DFT results

vanadium carbide V8C7 in P4332, No. 212, (100) slab by r2SCAN meta-GGA → WF 4.13 eV
Pd6Ag5Ga in Immm, (123) surface by r2SCAN meta-GGA → WF 4.69 eV
scandium nitride Sc2N in P-3m1, No. 164, (01-11) slab by r2SCAN meta-GGA → WF 3.36 eV
Cu9Au5 intermetallic in C2/m, No. 12, (51-2) slab by r2SCAN meta-GGA → WF 4.92 eV
YGe2 in Cmcm, (021) surface by r2SCAN meta-GGA → WF 4.14 eV
Y3Cu2Ga9 intermetallic in Immm, No. 71, (001) slab by r2SCAN meta-GGA → WF 3.87 eV
Mg6Pt in Cmcm, (100) surface by r2SCAN meta-GGA → WF 3.45 eV
Pd13Si2 in P-1, (212) surface by r2SCAN meta-GGA → WF 5.00 eV
Zr5Si3B in P63/mcm, No. 193, (11-20) slab by r2SCAN meta-GGA → WF 4.20 eV
Ti2SiAs3 in P-4m2, No. 115, (111) slab by r2SCAN meta-GGA → WF 4.57 eV
BaAg4 intermetallic in C2/m, No. 12, (103) slab by r2SCAN meta-GGA → WF 3.41 eV
niobium palladium telluride NbPdTe5 in Pnma, No. 62, (001) slab by r2SCAN+rVV10 → WF 4.87 eV
LiAu3Ga3 in R-3, (10-10) surface by r2SCAN meta-GGA → WF 4.28 eV
hafnium zirconium nitride Hf2Zr2N3 in C2/m, No. 12, (101) slab by r2SCAN+rVV10 → WF 3.02 eV
Sc2AuZn intermetallic in P4/mmm, No. 123, (111) slab by r2SCAN+rVV10 → WF 3.86 eV
hafnium manganese silicide Hf2MnSi2 in C2/m, No. 12, (001) slab by r2SCAN meta-GGA → WF 3.85 eV